{"formula": "Sn2GeC", "sg": "C2/m", "xc": "PBEsol", "remark": "doubtful: the cell and its end members may not have kept one structure", "enthalpy of mixing ΔH_mix from the C2/m end members SnGe and SnC [meV atom⁻¹]": 153.7}